Simulation summary

r2SCAN+DMFT on the frontier bands at 330 K, paramagnetic predicts that Li2RhO3 (C2/m, no. 12) (bands: r2scan, kelvin: 330) has a screened local moment along a single axis in paramagnetic frontier-band DMFT of 1 μ_B. r2SCAN+DMFT on the frontier bands at 760 K with U = 3.3 eV and J = 0.47 eV, paramagnetic gives NaTiSe2 (R-3m, no. 166) (u: 3.3, j: 0.47, bands: r2scan, kelvin: 760) a screened local moment along a single axis in paramagnetic frontier-band DMFT of 0.9 μ_B.